According to r2SCAN, Ag₅ZnGa (P4/mmm) has an electrons per atom (filled shells, Ag 4d) of 9.8, a band centre from the Fermi level (filled shells, Ag 4d) of -5.02 eV, an electrons per atom (filled shells, Zn 3d) of 10, a band centre from the Fermi level (filled shells, Zn 3d) of -7.76 eV, an electrons per atom (filled shells, Ga 4s) of 1.5 and a band centre from the Fermi level (filled shells, Ga 4s) of -6.27 eV.